First-principles data

compound & case & theory & remark & E_final (ref. neutral passivated site + h⁺ at the Ge VBM) [eV] \\
\hline
silicon dangling bond with O_2Ge back-bonds near the interface of a SiO2 layer on Ge(001) & 1.1 Å into the amorphous SiO2 from interface 2, total charge +1, reaction: Si-H → bare Si + H in a nearby bond & HISS & one path at one site in one model; the same calculation in HSE06 missed its lab check & 2.21 \\